According to DFT (r2SCAN), Ag2BrF2 (Immm) has a field gradient Vzz (Ag) of -8.84 ×10²¹ V/m², a field gradient's asymmetry (Ag) of 0.50, a field gradient Vzz (Br) of -43.1 ×10²¹ V/m², a field gradient's asymmetry (Br) of 0.17, a quadrupole coupling size (Br) of 321 MHz and a highest NQR line (Br) of 161 MHz.

According to r2SCAN + spin-orbit coupling, RbTl2BSe3 (P21/m) has a valence spin splitting of 0.00 meV, a valence spin splitting coefficient α of 0.00 eV Å, a conduction spin splitting of 0.00 meV and a conduction spin splitting coefficient α of 0.00 eV Å.

According to r2SCAN + spin-orbit coupling, KTl4I5 (Immm) has a valence spin splitting of 0.00 meV, a valence spin splitting coefficient α of 0.00 eV Å, a conduction spin splitting of 0.00 meV and a conduction spin splitting coefficient α of 0.00 eV Å.

At the DFT (r2SCAN) level, ZrNbSnC (P-3m1) shows an energy of formation of -0.7 eV/atom.